Simulation summary

Q: What does AM05 give for NiAs-type CuSn (P63/mmc)?
A: The density of states within about 0.4 eV of the Fermi energy is 0.341 states/eV per atom.

Task: estimate the PBEsol result for orthorhombic Co5Ni2Rh (Pmmn).
Answer: density of states within about 0.4 eV of the Fermi energy 0.978 states/eV per atom, spin polarisation in the vicinity of the Fermi level -41.15 % and maximum atom-resolved spin moment 1.787 μ_B

Q: What does r2SCAN give for As replacing Ru in CsCl-type RuSi (Pm-3m) (on 1 of 16 sublattice sites)?
A: The density of states within about 0.4 eV of the Fermi energy is 0.214 states/eV per atom.

Task: estimate the HSE06 result for Cu substituting for Ag (8-fold site) in SrAg4Zn (P-6m2) (1 in 24).
Answer: density of states within about 0.4 eV of the Fermi energy 0.353 states/eV per atom